Computed values

crystal	space group	case	method	remark	result
interstitial Fe atom in fluorinated silicate glass (SiOF) containing 7% F	-	q = -1, ensemble mean over amorphous models, lowest-energy site in each	DFT-r2SCAN	this method missed its lab check; the glass is a bond-switching model	shortest interatomic distance from Fe 1.94 angstrom
germanium	Fd-3m, no. 227	Fe dopant on the Ge lattice site at the Shockley partial with 30° between its line and Burgers vector, Burgers vector 1/6⟨112⟩, line along ⟨110⟩, glide plane (111), core structure: glide set, with its core atoms paired along the line, one defect per 16.1 Å of line	DFT-r2SCAN	-	shortest interatomic distance to Fe at the core in charge state -1 2.41 angstrom; Löwdin charge on Fe at the dislocation core in charge state -1 0.83 e; Hirshfeld magnetic moment of Fe at the dislocation core in charge state -1 2.86 μB; core-centre distance of the minimum-energy site, charge -1 2.1 angstrom; excess Voronoi volume of its most stable site in the clean dislocation core, for charge state -1 8.5 %
silicon	Fd-3m, no. 227	interstitial Fe at the Frank partial of vacancy type, Burgers vector 1/3⟨111⟩, line along ⟨110⟩, fault plane (111), core structure: 5/7 ring, with every atom fourfold, one defect per 15.4 Å of line	DFT-r2SCAN	-	shortest interatomic distance to Fe at the core in charge state +1 2.32 angstrom; Löwdin charge on Fe at the dislocation core in charge state +1 0.76 e; Hirshfeld magnetic moment of Fe at the dislocation core in charge state +1 2.50 μB; core-centre distance of the minimum-energy site, charge +1 1.9 angstrom; excess Voronoi volume of its most stable site in the clean dislocation core, for charge state +1 2.8 %
GaAs	F-43m	Fe on Ga's site at the As core of the perfect 60° dislocation, Burgers vector 1/2⟨110⟩, line along ⟨110⟩, glide plane (111), core structure: glide set, with a 5/7 ring and a single period, one defect per 16.0 Å of line	DFT-r2SCAN	-	nearest-neighbour distance of Fe in the bulk, charge state -1 2.42 angstrom; Löwdin charge of Fe in the bulk, charge state -1 0.96 e; Hirshfeld magnetic moment of Fe in the bulk in charge state -1 3.33 μB